PET-MAD-S 1.6 (machine-learned potential) predicts that CsAgTe (space group P-6m2) has a compression modulus of 26 GPa.
r²SCAN predicts that ordered In0.5Ga0.5Sb (space group C222) has a formation energy per atom of 0.02 eV atom⁻¹.
PBEsol on HSE06 bands + spin-orbit coupling gives KTlO2 (space group P-3m1) an electron mobility averaged over all directions at 300 K of 137.4 cm²/Vs, a basal-plane electron mobility at 300 K of 151.3 cm²/Vs and a μe,∥c (300 K) of 109.6 cm²/Vs.
r²SCAN+D4 predicts that BaPo (space group Fm-3m) has a cell volume per atom of 46.2 Å^3/atom.
PBEsol gives HfPt2Au (space group P4/mmm) (remark: without LO-TO splitting) a highest-frequency Γ mode without LO–TO splitting of 152 1/cm.
AM05 gives CaZnSi (space group P4/nmm) (remark: doubtful: it includes the strain energy of another functional's geometry) a formation energy per atom of -0.41 eV atom⁻¹.
HSE06 gives Sr2CaPbTe4 (space group P2/m) (uniaxial strain ∥ [001]: +1.5%, transverse dimensions constant) a lowest zone-centre optic mode frequency (negative when imaginary) of 40.99 1/cm.
HSE06 gives MgSc2CSn (space group P4/mmm) a cell volume per atom of 18.0 Å^3/atom.
rVV10 gives Pb2PtS6 (space group C2/m) a cell volume per atom of 22.3 Å^3/atom.
LDA gives Ge3Si7 (space group R3m) (+1.5% biaxial strain in the (0001) plane) a calculated lowest direct bandgap of 0.729 eV.
MS2 predicts that LiRuF6 (space group P312) has a magnetic moment of 0.38 μB/atom.
BEEF-vdW gives NaTlCaS2 (space group C2/m) a formation energy per atom of -1.27 eV atom⁻¹.
PBEsol predicts that MgLaPtGe2 (space group I-4m2) has an a of 4.211 Å, a c-axis lattice parameter of 11.04 Å, a density of 8.541 g/cm3 and an average nearest-neighbor distance of 2.677 Å.
SevenNet-l3i5 (machine-learned potential) predicts that Hf2ZrPbO8 (space group I-4) has a formation energy per atom of -2.76 eV atom⁻¹.
r²SCAN predicts that Ti4Si3C (space group Pm-3m) has a formation energy per atom of -0.31 eV atom⁻¹.
MACE-MPA-0 (machine-learned potential) predicts that Cd2MnS3 (space group P63mc) (remark: not the ground state) has a cell volume per atom of 25.0 Å^3/atom.